Calculations on Sn2Pb2SSe2Te in Pmmm with LAK (remark: doubtful: the cell and its end members may not have kept one structure) yield a mixing energy relative to Pb₄SSe₂Te and Sn₄SSe₂Te in the Pmmm structure of 6.477 meV per atom.